{"compound": "Si: the Si(001) surface with 1 C, 2 F and 1 H added, and 1 Si removed, structure fe9daf", "method": "r2SCAN", "E − E_initial [eV]": -0.42}